{"compound": "H-transfer step from adsorbed MoHF5 to the Mo(110) surface, MoHF5* → MoF5* + H*", "method": "rev-vdW-DF2", "remark": "the barrier may be too low, as DFT didn't follow the whole path", "Mo-H distance in the transition state (breaking bond) [Å]": 3.07, "magnitude of the transition state's imaginary frequency (rigid slab) [cm-1]": 493, "net Bader charge on the adsorbate in the transition state [e]": -1.94, "zero-point correction to the forward barrier [eV]": -0.06}